DFT results

CCHCHCHC(C)O adsorbed on Ir(211) by rev-vdW-DF2 => shortest adsorbate-to-substrate C–Ir bond distance 2.00 Å, longest C–C bond in the adsorbed species 1.51 Å, carbon–oxygen bond length in the adsorbate 1.22 Å